Computed values

We ran harmonic transition-state theory on rev-vdW-DF2 on WOF(a) → WF(a) + O(a) on the W(110) facet (remark: this method missed its lab check on barriers) and found that its log10 of the forward rate constant in s⁻¹ at 200 °C is 4.2, its log10 of the forward rate constant in s⁻¹ at 300 °C is 5.8, its log10 of the forward rate constant in s⁻¹ at 400 °C is 6.9 and its log10(k_rev/s⁻¹) at 300 °C, per site at unit coverages is 4.4.
We ran harmonic transition-state theory on optB88-vdW//rev-vdW-DF2 on scission of surface-bound CH2CNC into surface-bound CH2C and CN on Ni(111) (remark: the same calculation in rev-vdW-DF2 missed its lab check on barriers) and found that its log10 of the forward rate constant in s⁻¹ at 200 °C is 9.5, its log10 of the forward rate constant in s⁻¹ at 300 °C is 10.2, its log10 of the forward rate constant in s⁻¹ at 400 °C is 10.7 and its log10(k_rev/s⁻¹) at 300 °C, per site at unit coverages is 4.2.
When the surface reaction NH3* + F* → NH2* + HF* on the Ru/Si-terminated (110) surface of CsCl-type RuSi is calculated with harmonic transition-state theory on rev-vdW-DF2 (remark: this method missed its lab check on barriers), the 200 °C forward rate constant per site at unit coverages, log10(k/s⁻¹) is -2.3, the 300 °C forward rate constant per site at unit coverages, log10(k/s⁻¹) is 0.3, the 400 °C forward rate constant per site at unit coverages, log10(k/s⁻¹) is 2.2 and the log10(k_rev/s⁻¹) at 300 °C, per site at unit coverages is 10.4.
When H2O(a) → OH(a) + H(a) on the Cu(111) facet is calculated with harmonic transition-state theory on r2SCAN+rVV10//rev-vdW-DF2 (remark: the same calculation in rev-vdW-DF2 missed its lab check on barriers), the log10 of the forward rate constant in s⁻¹ at 200 °C is 1.9, the log10 of the forward rate constant in s⁻¹ at 300 °C is 3.7, the log10 of the forward rate constant in s⁻¹ at 400 °C is 5.0, the log10(k_rev/s⁻¹) at 300 °C, per site at unit coverages is 2.2 and the log10 of the fraction of gas-phase collisions with the surface that lead to reaction at 300 °C is -7.1.
When the reaction NH2* → NH* + H* on Rh(111) precovered with 6.0 NH per nm² (1.01 nm² cell) is calculated with harmonic transition-state theory on RPBE//rev-vdW-DF2, the log10 of the forward rate constant in s⁻¹ at 200 °C is 0.8, the log10 of the forward rate constant in s⁻¹ at 300 °C is 3.0, the log10 of the forward rate constant in s⁻¹ at 400 °C is 4.6 and the log10(k_rev/s⁻¹) at 300 °C, per site at unit coverages is 3.0.
When AlF2(a) → AlF(a) + F(a) on the Ir(111) facet is calculated with harmonic transition-state theory on r2SCAN+rVV10//rev-vdW-DF2 (remark: the same calculation in rev-vdW-DF2 missed its lab check on barriers), the log10 of the forward rate constant in s⁻¹ at 200 °C is -1.5, the log10 of the forward rate constant in s⁻¹ at 300 °C is 1.0, the log10 of the forward rate constant in s⁻¹ at 400 °C is 2.7 and the log10(k_rev/s⁻¹) at 300 °C, per site at unit coverages is 10.6.
When the reaction CCHCHC(CH)CHC* → CCHCHC(C)CHC* + H* on Ru(0001) is calculated with harmonic transition-state theory on optB88-vdW//rev-vdW-DF2 (remark: the same calculation in rev-vdW-DF2 missed its lab check on barriers), the log10 of the forward rate constant in s⁻¹ at 200 °C is 11.2, the log10 of the forward rate constant in s⁻¹ at 300 °C is 11.6, the log10 of the forward rate constant in s⁻¹ at 400 °C is 12.0 and the log10(k_rev/s⁻¹) at 300 °C, per site at unit coverages is 9.3.
We ran harmonic transition-state theory on RPBE//rev-vdW-DF2 on the reaction SiH2Cl2* → SiH2Cl* + Cl* on Co/Si-terminated CoSi(100) precovered with 8.5 Cl per nm² (lateral cell area: 1.17 nm²) (remark: the surface itself rearranges; it may split as it lands; the layer rearranges into a higher form than its reference, and a lower one may exist; the reactant is unbound in this method, so this means little) and found that its log10 of the forward rate constant in s⁻¹ at 200 °C is -34.7, its log10 of the forward rate constant in s⁻¹ at 300 °C is -26.9 and its log10 of the forward rate constant in s⁻¹ at 400 °C is -21.4.
We ran harmonic transition-state theory on r2SCAN+rVV10//rev-vdW-DF2 on the surface reaction CH2C* → CHC* + H* on the Al-terminated γ-TiAl(110) surface (remark: the same calculation in rev-vdW-DF2 missed its lab check on barriers; the slab's lower magnetic state isn't used) and found that its log10 of the forward rate constant in s⁻¹ at 200 °C is 7.7, its log10 of the forward rate constant in s⁻¹ at 300 °C is 8.5, its log10 of the forward rate constant in s⁻¹ at 400 °C is 9.0 and its log10(k_rev/s⁻¹) at 300 °C, per site at unit coverages is 3.2.
When dissociation of adsorbed AlH(N(CH3)2) into adsorbed AlH and adsorbed N(CH3)2 on Al/Rh-terminated RhAl(110) is calculated with harmonic transition-state theory on rev-vdW-DF2 (remark: this method missed its lab check on barriers), the log10 of the forward rate constant in s⁻¹ at 200 °C is 1.4, the log10 of the forward rate constant in s⁻¹ at 300 °C is 3.1, the log10 of the forward rate constant in s⁻¹ at 400 °C is 4.3 and the log10(k_rev/s⁻¹) at 300 °C, per site at unit coverages is 10.8.
When Mo(PF3)(ads) → Mo(ads) + PF3(ads) on Mo(110) is calculated with harmonic transition-state theory on RPBE//rev-vdW-DF2 (remark: no saddle, as the path falls straight to the products), the log10 of the forward rate constant in s⁻¹ at 200 °C is 10.6, the log10 of the forward rate constant in s⁻¹ at 300 °C is 11.1, the log10 of the forward rate constant in s⁻¹ at 400 °C is 11.3 and the log10(k_rev/s⁻¹) at 300 °C, per site at unit coverages is 13.1.
When the elementary step HCN* + * → CH* + N* on NiSi2(111) with Si termination is calculated with harmonic transition-state theory on r2SCAN+rVV10//rev-vdW-DF2 (remark: the same calculation in rev-vdW-DF2 missed its lab check on barriers; only an estimate, as no saddle converged), the log10 of the forward rate constant in s⁻¹ at 200 °C is -11.9, the log10 of the forward rate constant in s⁻¹ at 300 °C is -7.6, the log10 of the forward rate constant in s⁻¹ at 400 °C is -4.6, the log10(k_rev/s⁻¹) at 300 °C, per site at unit coverages is 2.7 and the log10 of the fraction of gas-phase collisions with the surface that lead to reaction at 300 °C is -17.1.